When an intermediate of the gas-phase ligand exchange Cu(P(CH3)3)Cp + AlH3 → CuH(P(CH3)3) + AlH2Cp (S = 0, new bonds formed and old bonds not yet broken) is calculated with ωB97X-D3(BJ), the Al–C distance (bond formed in the reaction) is 2.12 Å and the Mayer bond order (MBO) of the Al–C bond created during the reaction is 0.77.
We ran ωB97X-D3(BJ) on the transition state of the gas-phase ligand exchange Rh(C2H4)2Cp + Al(CH3)3 → Rh(C2H4)2(CH3) + Al(CH3)2Cp (singlet PES, step 1/2) and found that its Al–C distance (bond formed in the reaction) is 2.39 Å and its Mayer bond order (MBO) of the Al–C bond created during the reaction is 0.40.
When the pre-reactive complex for Al(CH3)3 + cyclo-(OSiH2OSiH2) → Al(OSiH2OSiH2CH3)(CH3)2 (gas phase) (singlet; second reactant: a molecular model of a siloxane ring of two Si; surface modeled: silica) is calculated with ωB97X-D3(BJ), the d(Al–C) for the bond broken by the reaction is 1.99 Å, the Al-C Mayer bond order (bond broken by the reaction) is 0.97, the d(Si–O) for the bond broken by the reaction is 1.71 Å, the Si-O Mayer bond order (bond broken by the reaction) is 0.89, the Al–O distance (bond formed in the reaction) is 1.97 Å and the Mayer bond order (MBO) of the Al–O bond created during the reaction is 0.41.
When an intermediate of the gas-phase ligand exchange Rh(cod)Cp + Al(CH3)3 → Rh(CH3)(cod) + Al(CH3)2Cp (singlet, with both the old and the new bonds; cod: 1,5-cyclooctadiene) is calculated with ωB97X-D3(BJ), the Al–C distance (bond formed in the reaction) is 2.16 Å and the Mayer bond order (MBO) of the Al–C bond created during the reaction is 0.73.
When the gas-phase reaction Al(CH3)3 + cyclo[NHSiH2NHSiH2] → Al(cyclo[NSiH2NHSiH2])(CH3)2 + CH4 (second reactant: a molecular model of a silazane ring of two Si; surface modeled: silicon nitride) is calculated with ωB97X-D3(BJ), the Al–C bond distance (reacting bond, first reactant) is 1.96 Å, the Mayer bond index for the Al-C bond that reacts in the first reactant is 1.05 and the atomic charge of Al in the first reactant from Hirshfeld population analysis is 0.59 e.
When gaseous AlMe(AsH3)⁻ (doublet, anion of: (arsine)(methyl)aluminium) is calculated with ωB97X-D3(BJ) (remark: more diffuse functions might bind the anion more; the ion is at best metastable), the r(Al-C) is 2.072 Å, the r(Al-As) is 2.616 Å and the ∠As–Al–C is 88 degrees.
When the transition state of the gas-phase silylation Al(CH3)3 + Si2H6 → Al(SiH3)(CH3)2 + SiH3CH3 (singlet path) is calculated with ωB97X-D3(BJ), the breaking Al–C bond length is 2.12 Å, the bond order (Mayer) of the Al–C bond undergoing cleavage is 0.54, the breaking Si-Si bond distance is 2.63 Å, the Mayer bond order (MBO) of the Si–Si bond being broken is 0.56, the interatomic distance R(Al-Si) of the incipient bond is 2.50 Å and the Mayer bond order of the forming Al-Si bond is 0.46.
When the transition state of the gas-phase ligand exchange AlH(CH3)2 + SiH2Cl2 → AlH(CH3)Cl + SiH2ClCH3 (singlet path) is calculated with ωB97X-D3(BJ), the breaking Al–C bond length is 2.13 Å, the bond order (Mayer) of the Al–C bond undergoing cleavage is 0.51, the breaking Si–Cl bond length is 2.34 Å, the bond order (Mayer) of the Si–Cl bond undergoing cleavage is 0.62, the interatomic distance R(Al-Cl) of the incipient bond is 2.24 Å and the Mayer bond order of the forming Al-Cl bond is 0.69.
We ran ωB97X-D3(BJ) on the transition state of the gas-phase ligand exchange MoH2Cp2 + AlCl3 → MoH2CpCl + AlCpCl2 (singlet PES, step 1/2) and found that its Al–C distance (bond formed in the reaction) is 2.00 Å and its Mayer bond order (MBO) of the Al–C bond created during the reaction is 0.79.
We ran ωB97X-D3(BJ) on the gas-phase reaction Al(CH3CH(CH3)O)(CH3)2 + HOSiH2OSiH2OH → Al(OSiH2OSiH2OH)(CH3CH(CH3)O)(CH3) + CH4 (second reactant: a molecular model of a pair of neighbouring silanols; surface modeled: silica) and found that its Al–C bond distance (reacting bond, first reactant) is 1.95 Å, its Mayer bond index for the Al-C bond that reacts in the first reactant is 1.08, its atomic charge of Al in the first reactant from Hirshfeld population analysis is 0.61 e, its H-O distance (shorter reacting bond in the second reactant) is 0.96 Å, its H-O Mayer bond order (shorter reacting bond in the second reactant) is 0.94 and its H-O distance (longer reacting bond in the second reactant) is 0.97 Å.
We ran ωB97X-D3(BJ) on a reaction intermediate of Ga(C2H5)3 + AlCl3 → Ga(C2H5)2Cl + Al(C2H5)Cl2 (ligand exchange, gas phase) (S = 0, new bonds formed and old bonds not yet broken) and found that its Al–C distance (bond formed in the reaction) is 2.04 Å and its Mayer bond order (MBO) of the Al–C bond created during the reaction is 0.76.
When the product complex (PC) of Al(CH3)3(g) + SiCl(OSiH3)3(g) → Al(CH3)2Cl(g) + Si(CH3)(OSiH3)3(g) (singlet; second reactant: a molecular model of a chloride; surface modeled: silica) is calculated with ωB97X-D3(BJ), the d(Al–C) for the bond broken by the reaction is 3.83 Å, the Al-C Mayer bond order (bond broken by the reaction) is 0.00, the d(Si–Cl) for the bond broken by the reaction is 3.37 Å, the Si-Cl Mayer bond order (bond broken by the reaction) is 0.07, the Al–Cl distance (bond formed in the reaction) is 2.17 Å and the Mayer bond order (MBO) of the Al–Cl bond created during the reaction is 0.94.
We ran ωB97X-D3(BJ) on the product complex of the gas-phase ligand exchange Ir(EtCp)(chd) + Al(CH3)3 → Ir(CH3)(chd) + Al(EtCp)(CH3)2 (singlet; chd: 1,3-cyclohexadiene) and found that its Al–C distance (bond formed in the reaction) is 2.18 Å and its Mayer bond order (MBO) of the Al–C bond created during the reaction is 0.70.
When an intermediate of the gas-phase ligand exchange Pt(MeCp)(CH3)3 + Al(CH3)3 → Pt(CH3)4 + Al(MeCp)(CH3)2 (S = 0, new bonds formed and old bonds not yet broken) is calculated with ωB97X-D3(BJ), the Al–C distance (bond formed in the reaction) is 2.06 Å and the Mayer bond order (MBO) of the Al–C bond created during the reaction is 1.09.
We ran ωB97X-D3(BJ) on the Al(CH3)3 + HI → Al(CH3)2I + CH4 protolysis transition state in the gas phase (singlet reaction channel) and found that its breaking Al–C bond length is 2.03 Å, its bond order (Mayer) of the Al–C bond undergoing cleavage is 0.85, its breaking H–I bond length is 1.73 Å, its bond order (Mayer) of the H–I bond undergoing cleavage is 0.69, its interatomic distance R(Al-I) of the incipient bond is 2.88 Å and its Mayer bond order of the forming Al-I bond is 0.36.
We ran ωB97X-D3(BJ) on the product complex of the gas-phase ligand exchange Al(CH3)2Cl + SiH2Cl2 → AlH(CH3)Cl + SiHCl2CH3 (singlet) and found that its d(Al–C) for the bond broken by the reaction is 4.49 Å, its Al-C Mayer bond order (bond broken by the reaction) is 0.00, its d(Si–H) for the bond broken by the reaction is 3.68 Å, its Si-H Mayer bond order (bond broken by the reaction) is 0.00, its Al–H distance (bond formed in the reaction) is 1.58 Å and its Mayer bond order (MBO) of the Al–H bond created during the reaction is 0.96.